DFT results

| Crystal | Space group | Case | Theory | Remark | Surface energy per unit area [J/m^2] | measured |
|---|---|---|---|---|---|---|
| SiC | Amm2, No. 38 | (0 1 0) surface, 15.7 Å thin film | DFT (r2SCAN) | - | 2.49 | SiC (phase not stated): mean surface energy 2.8 J/m² (ceramic) |
| Ta5NbMo6 | Immm, No. 71 | (0 0 1) surface, 20.3 Å thin film | DFT-LDA | doubtful: it includes the strain energy of another functional's geometry | 3.28 | - |